First-principles data

Calculations on interstitial Na in amorphous Si₄O₅N₂ (charge q = 0, average of all cells) with r2SCAN+rVV10 on r2SCAN geometries (remark: not checked against measurements; a learned potential made the glass; charge or spin leaves the guest in some cells) yield an energy barrier to migrate 10 Å from the most stable site of 1.40 eV.
With r2SCAN, we obtain for an extra Sc atom in amorphous Si3N4 (charge +1, mean over cells) (remark: not checked against measurements; a learned potential made the glass; the guest binds to a flaw of the glass in some cells; a lower path may be missing) an energy barrier to migrate 10 Å from the most stable site of 4.71 eV.
With PBEsol on r2SCAN geometries, we obtain for an extra In atom in amorphous Al2O3 (charge +1, mean over cells) (remark: not checked against measurements; a learned potential made the glass; a lower path may be missing) an energy barrier to migrate 10 Å from the most stable site of 3.87 eV.
Calculations on interstitial Cu in amorphous InGaZnO₄ (charge q = +1, average of all cells) with HSE06 on r2SCAN geometries (remark: not checked against measurements; a learned potential made the glass; a lower path may be missing) yield an energy barrier to migrate 10 Å from the most stable site of 1.78 eV.